Calculated properties

MACE-MPA-0 (machine-learned potential) run on V3InO6 (R3, #146) finished: polycrystalline transverse sound velocity = 3.276 km/s, elastic-constant Debye temperature TD = 490.4 K
PBEsol run on Ir3RhSn2 (Pmn21) finished: polycrystalline transverse sound velocity = 2.260 km/s, elastic-constant Debye temperature TD = 301.6 K